Computed values

When C6H18N4 in aqueous solution (singlet; ligand, in any protonation state: triethylenetetramine) is calculated with B3LYP-D4/C-PCM with no outer waters, the highest harmonic wavenumber is 3566 cm-1.